Crystal; System; Functional; Remark; Result
Al(CH3)3 adsorbate on the Al/Co-terminated CoAl(110) facet; -; rev-vdW-DF2; "this method missed its lab check; some starts fell apart, so it may be short-lived"; "adsorption energy (negative if bound) -1.33 eV; formation energy (against Al(s), CH4(g) and H2(g)) 0.68 eV"
outward diffusion of C at the Rh(111) surface; 1.8 C atoms/nm², from its most stable site up to 2.15 Å deep to that on the surface; r²SCAN+rVV10 on rescaled rev-vdW-DF2 geometries; the slab may have a lower magnetic state; overall barrier (without zero-point energy) 0.79 eV
O vacancy with added S near the amorphous Al2O3/amorphous InGaZn4O7 interface; 0.2 Å into the a-Al2O3 from interface 1; hybrid DFT (HSE06); "one site in one model; shallow levels aren't counted; includes a wider rearrangement of the stack"; "stable charge with the Fermi level at the VBM of amorphous InGaZn4O7 4 e; stable charge with the Fermi level at the CBM of amorphous InGaZn4O7 0.00 e"
monolayer MoS2 with 8.6 S per nm² replaced by O; removal of one surface atom as SO2(g), 1.40 nm² surface cell; RPBE//r²SCAN+rVV10; "not checked against measurements; an upper bound"; removal energy (at the easiest site found, with any ligands taken from the surface) 7.17 eV